At the DFT (r2SCAN) level, an O atom (neighbours Ga at 1.84 Å (which has 3 O), Zn at 1.95 Å (5 O), Zn at 1.98 Å (5 O); 2.53 Å from the defect) at an O vacancy (charge 0; the missing O was bonded to 1 In, 1 Ga and 2 Zn; nearest metals Ga at 1.5 Å, Zn at 1.7 Å, In at 2.3 Å, Zn at 2.6 Å and Zn at 3.3 Å) in a-InGaZnO4 (remark: not checked against measurements; a learned potential made the glass; with the core hole its sign may differ) shows an initial-state ΔBE(O 1s) vs. the O mean in the defect-free film of -0.72 eV and an initial-state oxygen 1s core-electron binding energy minus that of the same atom without the defect of -0.23 eV.